Computed values

According to ωB97X-D3(BJ), the product complex of the gas-phase ligand exchange MoO2F2 + TiCl4 → MoO2ClF + TiCl3F (singlet) has a Ti-F bond distance (bond that forms during the reaction) of 2.10 Å and a Mayer bond index of the Ti-F bond that the reaction creates of 0.32.

At the ωB97X-D3(BJ) level, the transition state for the gas-phase ligand-exchange reaction TiF$_4$ + GeH$_4$ → TiHF$_3$ + GeH$_3$F (on the singlet potential energy surface) shows a d(Ti–F) of the breaking bond of 1.98 Å, an order of the breaking titanium-fluorine bond from Mayer analysis of 0.45, a d(Ge–H) of the breaking bond of 1.84 Å, an order of the breaking germanium-hydrogen bond from Mayer analysis of 0.36, a Ti-H distance (forming bond) of 1.77 Å and a Mayer bond index for the forming Ti-H bond of 0.59.